DFT results

With ωB97M-V//ωB97X-D3(BJ), we obtain for the gas-phase dissociation HfF4(thf)⁺ (in loosely held pieces) → HfF4⁺ + THF (thf: tetrahydrofuran) (remark: not checked against measurements) a D(0 K) of 5.07 eV.
Calculations on the breakup of the free negative ion SiHCl₃⁻ into SiCl₃⁻ and H fragments with ωB97M-V//ωB97X-D3(BJ) (remark: not checked against measurements) yield a D(0 K) of 1.32 eV.
Calculations on gas-phase O₂CH elimination from Ni(O₂CH)₂⁻ yielding Ni(O₂CH)⁻ with ωB97M-V//ωB97X-D3(BJ) (remark: not checked against measurements; a ground state's spin is unsure) yield a D(0 K) of 5.33 eV.
Calculations on the gas-phase dissociation MoO2Cl(NMe2)⁻ → MoO2Cl + NMe2⁻ with ωB97M-V//ωB97X-D3(BJ) (remark: not checked against measurements) yield a D(0 K) of 4.87 eV.
Calculations on the gas-phase dissociation Mo(C4H6)(CO)3⁺ → Mo(CO)3⁺ + 1,3-C4H6 (ligand: butadiene) with ωB97M-V//ωB97X-D3(BJ) (remark: not checked against measurements; far from the other functionals) yield a D(0 K) of 2.86 eV.
Calculations on the gas-phase dissociation GeHEt⁺ → GeH⁺ + C2H5 with ωB97M-V//ωB97X-D3(BJ) (remark: not checked against measurements) yield a D(0 K) of 2.04 eV.
With ωB97M-V//ωB97X-D3(BJ), we obtain for the breakup of the free negative ion SiCl₂I⁻ into SiClI⁻ and Cl fragments (remark: not checked against measurements) a D(0 K) of 4.54 eV.
With ωB97M-V//ωB97X-D3(BJ), we obtain for [H₂SO₄]⁻ (loose complex) → H⁻ + HOSO₃ in the gas phase (parent molecule: sulfuric acid) (remark: not checked against measurements) a D(0 K) of 5.69 eV.